{"formula": "trigonal In2GaAl3Sb6", "sg": "P3m1", "xc": "PET-OMat-S (machine-learned potential)", "lowest optical phonon at the zone centre (negative if imaginary) [cm⁻¹]": 24.18}
{"formula": "trigonal LiAlS2 (lithium aluminum disulfide)", "sg": "P3m1", "case": "+3% (0001) biaxial strain", "xc": "PET-OMat-S (machine-learned potential)", "lowest optical phonon at the zone centre (negative if imaginary) [cm⁻¹]": 98.76}